Computed values

crystal  system  method  remark  IIR per cell (E ⊥ surface) [km/mol]
hydroxylated α-cristobalite SiO2(101) (single silanols, 4.9 OH/nm²)  band of the antisymmetric Ir-C stretch of CH bonded to two C and Ir (mixed with the rock of CH2 bonded to two C; the lower in wavenumber of 2 such; one mode per cell) at the reacting site after the step O-H* + Ir(EtCp)(cod) → O-Ir(cod)* + EtCpH (cod = 1,5-cyclooctadiene), 1.6 nm² cell  rev-vdW-DF2  not checked against measurements; the product may have lower forms  0.3